Computed values

- hafnium zirconate (No. 7), Sr-for-Hf substitution adjacent to a Ti-for-Hf substitution, polar orthorhombic phase, Hf and Zr in alternate (001) planes, charge -2, atom: Sr with 8 O at 2.26 to 3.05 Å, part of the defect: r2SCAN ΔSCF (remark: such values missed their lab check, which had only other elements) core-level Sr 3d binding-energy shift (relative to Sr on Hf's site at charge -2) 0.17 eV, initial-state part of the Sr 3d shift (relative to Sr on Hf's site at charge -2) 0.17 eV, final-state (screening) part of the Sr 3d shift (relative to Sr on Hf's site at charge -2) 0.00 eV
- antiferrodistortive strontium titanium trioxide, Na-for-Sr substitution adjacent to interstitial H, charge 0, atom: Sr with 1 H at 2.54 Å and 12 O at 2.62 to 2.94 Å, 2.5 Å from the defect: PBEsol ΔSCF on r2SCAN geometries (remark: such values missed their lab check, which had only other elements) core-level Sr 3d binding-energy shift (relative to the perfect crystal) 0.04 eV
- hexagonal lanthanum sesquioxide (No. 164), F-for-O substitution adjacent to a Sr-for-La substitution, charge 0, on the O site with 6 La at 2.73 Å, atom: Sr with 6 O at 2.40 to 2.85 Å and 1 F at 2.80 Å, part of the defect: HSE06 ΔSCF on r2SCAN geometries (remark: such values missed their lab check, which had only other elements) core-level Sr 3d binding-energy shift (relative to Sr on La's site at charge -1) 0.24 eV